formula; space group; case; theory; remark; result
CaCu2O4; I41/a, tetragonal; -; r2SCAN+D3(BJ); -; calculated direct band gap 1.053 eV
HfZn3; Pm-3m, cubic; -; revTPSS; -; "mean density of states in a window of roughly ±0.2 eV centred on EF 0.581 states/eV per atom; Fermi velocity averaged over the Fermi surface 4.879 10⁵ m/s"
NiAuBi2; P-3m1, trigonal; on the lattice of NiAuSn2; DFT (r2SCAN); "doubtful: differences from other cells or methods may come from unequal k-meshes, smearings or other settings; without LO-TO splitting"; highest phonon wavenumber at q = 0 (without LO–TO splitting) 220 1/cm
NaRhS2; R-3m, rhombohedral; -; DFT (PBEsol); -; "directional harmonic mean hole mass ⟨1/mh*⟩⁻¹ 1.343 m0; Hill shear modulus 36.21 GPa; modulus of elasticity (Hill average) 93.10 GPa; elastic stiffness constant C11 164.6 GPa; elastic stiffness constant C12 56.08 GPa"
Hf5Zn; P4/mmm, tetragonal; -; DFT (r2SCAN); -; "lattice constant a 3.183 Å; unit cell dimension c 12.43 Å; calculated density 12.63 g/cc; average nearest-neighbour interatomic distance 3.010 Å; mean interatomic distance between zinc and its 12 nearest neighbouring atoms 2.985 Å"
Ti4C5; I4/m; -; hybrid DFT (HSE06); -; calculated energy gap 0.0 eV
BaZnO2; Cmcm; -1.5% biaxial strain in the (001) plane; DFT-LDA; -; "E_strained − E_unstrained 5.661 meV per atom; average in-plane stress (σxx + σyy)/2 (tensile > 0) -4.043 GPa"
Ga2Te5; I4/m; +1.2% biaxial strain in the (001) plane; PET-MAD-S 1.6 (machine-learned potential); -; "E_strained − E_unstrained 0.973 meV per atom; average in-plane stress (σxx + σyy)/2 (tensile > 0) 0.380 GPa"
ZrNbV4; F-43m; -0.5% uniaxial strain along [111]; PET-OMAD-S (machine-learned potential); -; "E_strained − E_unstrained 0.042 meV per atom; uniaxial stress (tension positive) -0.147 GPa"
MoZnInF6; P312, trigonal; -; PET-OMat-S (machine-learned potential); -; compression modulus 32 GPa
ordered Si0.1Ge0.9; I-4m2, tetragonal; +0.8% uniaxial strain along [110]; DFT (r2SCAN); -; lowest optical phonon frequency at Γ (imaginary shown as negative) 66.57 1/cm
TiW2CN2; Amm2, orthorhombic; -; DFT (PBEsol); -; Debye temperature ΘD from the average sound velocity 683.4 K
CdHg2Zn2Se5; I-4m2; -; r2SCAN+SOC; -; mean atomic volume 26 Å3/atom
ordered Mg0.2Zn0.8O; R3m, rhombohedral; -; DFT (PBEsol); -; conduction-band effective mass 0.17 m0
Pt2Rh; I4/mmm, tetragonal; -; DFT (PBEsol); -; "basal-plane resistivity scaling figure of merit (ρ0λ) 3.296 10⁻¹⁶ Ω m²; ρ0 × λ (∥ c) 3.635 10⁻¹⁶ Ω m²"
Ba2PtSi; R3m, rhombohedral; -; DFT (PBEsol); -; "elastic stiffness constant C13 2.43 GPa; elastic stiffness constant C33 23.21 GPa; elastic stiffness constant C44 1.44 GPa; free-carrier plasma energy averaged over all directions 2.356 eV; free-carrier plasma energy in the ab plane 2.665 eV; Drude plasma energy ħω_p along the c axis 1.565 eV"